formula	system	method	d_min(C–Mo), adsorbate C to surface Mo [Å]	d_min(H–Mo), adsorbate H to surface Mo [Å]	maximum C-H bond length within the adsorbate [Å]
CH3 adsorbed on Mo(321) precovered with 3.6 N(CH3)2 per nm²	1.11 nm² cell	rev-vdW-DF2	2.26	2.17	1.13